Simulation summary

Task: estimate the r²SCAN result for neutral magnesium on the barium site (Mg_Ba) in BaMgAu [P31m] (27-atom cell, from the pure elements).
Answer: formation energy 0.73 eV

Task: estimate the PET-OMat-S+D3(BJ) (machine-learned potential) result for neutral lithium on the cadmium site (Li_Cd) in Li₄CdP₂ [R-3m] (28-atom cell, from the pure elements).
Answer: formation energy 0.33 eV

Q: What does r²SCAN give for neutral carbon at an interstitial site (Cᵢ) in TaMo₃Ge₄Si₄ [Pm] (24-atom cell, from the pure elements)?
A: The formation energy is 2.67 eV.

Q: What does r²SCAN+D3(BJ) give for neutral gallium on the arsenic site (Ga_As) (site 2 of 4) in ordered In₀.₆Ga₀.₄P₀.₂As₀.₈ [Cm] (30-atom cell, from the pure elements) (remark: doubtful)?
A: The formation energy is 2.20 eV.

Task: estimate the SevenNet-l3i5 (machine-learned potential) result for a neutral aluminum-site vacancy (V_Al) in GaAlSSe₂ [Cc] (30-atom cell, from the pure elements).
Answer: formation energy 3.92 eV

Q: What does PET-OMAD-S (machine-learned potential) give for neutral zinc on the cadmium site (Zn_Cd) in MgCdZn₄S₆ [R3m] (48-atom cell, from the pure elements)?
A: The formation energy is -0.54 eV.

Task: estimate the r²SCAN result for a neutral titanium-site vacancy (V_Ti) (4-fold site) in Ti₃Ge₂ [P4/mbm] (30-atom cell, Ge-rich).
Answer: formation energy 1.73 eV

Task: estimate the HSE06 result for neutral ruthenium on the platinum site (Ru_Pt) in RuPt₂ [I4/mmm] (27-atom cell, Ru-rich) (remark: doubtful: it includes the strain energy of another functional's geometry).
Answer: formation energy -0.04 eV

Task: estimate the r²SCAN+D3(BJ)-ATM result for neutral niobium on the germanium site (Nb_Ge) in NbGe₂ [P6₄22] (27-atom cell, Ge-rich).
Answer: formation energy 2.39 eV

Task: estimate the LDA result for a neutral fluorine-site vacancy (v_F) (next to 2 V) in Rb₂VF₄ [I4/mmm] (28-atom cell, from the pure elements) (remark: doubtful: it includes the strain energy of another functional's geometry).
Answer: formation energy 6.98 eV

Task: estimate the r²SCAN result for a neutral Ti vacancy in NaTi2Cl6 [P-31m] (27-atom cell, from the pure elements) (remark: doubtful).
Answer: formation energy 2.77 eV

Task: estimate the HSE06 result for a neutral cobalt-site vacancy (V_Co) in WMoIr₃Co₃ [P-6m2] (24-atom cell, from the pure elements) (remark: doubtful: it includes the strain energy of another functional's geometry).
Answer: formation energy 1.61 eV